DFT results

SmTeI (Pmmn) / r2SCAN+rVV10 shifted to the HSE06 gap / refractive index na at 589 nm: 2.77 / index of refraction along b at a wavelength of 589 nm: 3.04 / refractive index along the c axis at 589 nm: 2.58
Ti2Si2O7 (C2/m) / r2SCAN+U shifted to the HSE06 gap / index of refraction at 589 nm for light polarized perpendicular to the ab-plane: 1.83 / index of refraction along b at a wavelength of 589 nm: 1.85 / refractive index na at 589 nm: 1.89
Ra3Fe2AmO9 (P-3m1) / r2SCAN+U shifted to the HSE06 gap / n⊥c (λ = 589 nm): 2.23 / refractive index along the c axis at 589 nm: 2.74
C12H36Cl2MoP4 (I-42m) / r2SCAN+rVV10 shifted to the HSE06 gap / n⊥c (λ = 589 nm): 1.80 / refractive index along the c axis at 589 nm: 1.77
digallium pentatelluride (C2/m) / r2SCAN+rVV10 shifted to the HSE06 gap / refractive index at 589 nm in a direction 58° from the a axis: 3.24 / principal refractive index at 589 nm (axis inclined 22° to c): 5.21 / index of refraction along b at a wavelength of 589 nm: 6.27
Na8GeO6 (P6_3cm) / r2SCAN shifted to the HSE06 gap / n⊥c (λ = 589 nm): 1.63 / refractive index along the c axis at 589 nm: 1.65
Na3La2CeTe6 (C2/m) / r2SCAN+rVV10 shifted to the HSE06 gap / index of refraction at 589 nm for light polarized perpendicular to the ab-plane: 2.47 / refractive index at 589 nm in a direction 31° from the a axis: 2.63 / index of refraction at 31° to the b-axis for a wavelength of 589 nm: 2.63
β-MoO3 (P21/c) / r2SCAN shifted to the HSE06 gap / index of refraction along b at a wavelength of 589 nm: 2.29 / refractive index at 589 nm in a direction 12° from the a axis: 2.52 / principal refractive index at 589 nm (axis inclined 10° to c): 2.57; vs measured: MoO3 (Pnma): refractive index = 2.3
C40H26K2O8 (C2/c) / r2SCAN+rVV10 shifted to the HSE06 gap / index of refraction along b at a wavelength of 589 nm: 1.70 / principal refractive index at 589 nm (axis inclined 22° to c): 1.91 / refractive index at 589 nm in a direction 14° from the a axis: 2.60
Ba2VO3(PO4) (Cm) / r2SCAN shifted to the HSE06 gap / refractive index at 589 nm in a direction 24° from the a axis: 1.75 / principal refractive index at 589 nm (axis inclined 34° to c): 1.79 / index of refraction along b at a wavelength of 589 nm: 1.80
CuNi2Br6 (P-1) / r2SCAN+U+rVV10 shifted to the HSE06 gap / index of refraction at 39° to the b-axis for a wavelength of 589 nm: 2.23 / principal refractive index at 589 nm (axis inclined 36° to c): 2.47 / refractive index at 589 nm in a direction 47° from the a axis: 2.59
BaCu2H4 (Cc) / r2SCAN shifted to the HSE06 gap / index of refraction at 589 nm for light polarized perpendicular to the ab-plane: 2.65 / refractive index na at 589 nm: 2.68 / index of refraction along b at a wavelength of 589 nm: 2.68
BaLaAgTe2Se (Cmcm) / r2SCAN+rVV10 shifted to the HSE06 gap / refractive index na at 589 nm: 3.14 / index of refraction along b at a wavelength of 589 nm: 3.11 / refractive index along the c axis at 589 nm: 3.01
Th(SO4)2·9H2O (P2_1/m) / r2SCAN+rVV10 shifted to the HSE06 gap / principal refractive index at 589 nm (axis inclined 17° to c): 1.53 / refractive index at 589 nm in a direction 27° from the a axis: 1.55 / index of refraction along b at a wavelength of 589 nm: 1.55
PbHg4F10 (I4/m) / r2SCAN shifted to the HSE06 gap / n⊥c (λ = 589 nm): 1.90 / refractive index along the c axis at 589 nm: 1.89
Ac2FeNpO8 (P-1) / r2SCAN+U shifted to the HSE06 gap / refractive index at 589 nm in a direction 37° from the a axis: 2.17 / principal refractive index at 589 nm (axis inclined 42° to c): 2.42 / principal refractive index at 589 nm (axis inclined 52° to c): 2.44
YFeF6 (C2/m) / r2SCAN+U+rVV10 shifted to the HSE06 gap / index of refraction along b at a wavelength of 589 nm: 1.51 / principal refractive index at 589 nm (axis inclined 34° to c): 1.56 / refractive index at 589 nm in a direction 46° from the a axis: 1.60
Rb2CeU2Se6 (C2/m) / r2SCAN+rVV10 shifted to the HSE06 gap / index of refraction along b at a wavelength of 589 nm: 1.88 / refractive index at 589 nm in a direction 4° from the a axis: 2.11 / 589 nm index of refraction with vibration direction nearly normal to (001): 2.20
BaAgCmTe3 (Cmcm) / r2SCAN+rVV10 shifted to the HSE06 gap / refractive index na at 589 nm: 3.33 / index of refraction along b at a wavelength of 589 nm: 3.28 / refractive index along the c axis at 589 nm: 3.36
C10H10Cl2N2 (P-1) / r2SCAN+rVV10 shifted to the HSE06 gap / principal refractive index at 589 nm (axis inclined 35° to c): 1.54 / refractive index at 589 nm in a direction 27° from the a axis: 1.85 / index of refraction along b at a wavelength of 589 nm: 2.02
(NO)(BrOF4) (Pnma) / r2SCAN+rVV10 shifted to the HSE06 gap / refractive index na at 589 nm: 1.79 / index of refraction along b at a wavelength of 589 nm: 1.90 / refractive index along the c axis at 589 nm: 1.86
La2PdScO6 (C2/m) / r2SCAN shifted to the HSE06 gap / index of refraction along b at a wavelength of 589 nm: 2.33 / principal refractive index at 589 nm (axis inclined 4° to c): 2.41 / refractive index (589 nm, nearly ⊥ bc plane): 2.69
C4H7N8NaO3 (P-1) / r2SCAN+rVV10 shifted to the HSE06 gap / refractive index at 589 nm in a direction 6° from the a axis: 1.48 / index of refraction at 589 nm for light polarized almost perpendicular to the ac-plane: 1.85 / principal refractive index at 589 nm (axis inclined 17° to c): 1.95
Na3Cd2RuO6 (C2/m) / r2SCAN shifted to the HSE06 gap / index of refraction at 589 nm for light polarized perpendicular to the ab-plane: 2.17 / index of refraction at 17° to the b-axis for a wavelength of 589 nm: 2.50 / refractive index at 589 nm in a direction 17° from the a axis: 2.61
vanadium dioxyfluoride (P1) / r2SCAN shifted to the HSE06 gap / index of refraction at 48° to the b-axis for a wavelength of 589 nm: 1.94 / principal refractive index at 589 nm (axis inclined 34° to c): 2.26 / refractive index at 589 nm in a direction 9° from the a axis: 2.51
EuCuScSe2S (Cmcm) / r2SCAN shifted to the HSE06 gap / refractive index na at 589 nm: 2.75 / index of refraction along b at a wavelength of 589 nm: 2.94 / refractive index along the c axis at 589 nm: 3.01
Cs2PbF6 (P-3m1) / r2SCAN shifted to the HSE06 gap / n⊥c (λ = 589 nm): 1.57 / refractive index along the c axis at 589 nm: 1.55
Bi3O3(AsO4) (R3m) / r2SCAN shifted to the HSE06 gap with spin–orbit coupling / n⊥c (λ = 589 nm): 2.31 / refractive index along the c axis at 589 nm: 2.42
Tl3La(BO3)4 (R32) / r2SCAN shifted to the HSE06 gap / n⊥c (λ = 589 nm): 2.00 / refractive index along the c axis at 589 nm: 1.88
PuZrF7 (P2_1) / r2SCAN shifted to the HSE06 gap / refractive index at 589 nm in a direction 27° from the a axis: 1.50 / index of refraction along b at a wavelength of 589 nm: 1.51 / principal refractive index at 589 nm (axis inclined 39° to c): 1.51
CsCuAlF6 (Imma) / r2SCAN shifted to the HSE06 gap / refractive index na at 589 nm: 1.48 / index of refraction along b at a wavelength of 589 nm: 1.44 / refractive index along the c axis at 589 nm: 1.44
C10H12S4 (P-1) / r2SCAN+rVV10 shifted to the HSE06 gap / principal refractive index at 589 nm (axis inclined 26° to c): 1.68 / index of refraction at 6° to the b-axis for a wavelength of 589 nm: 2.14 / refractive index at 589 nm in a direction 37° from the a axis: 2.24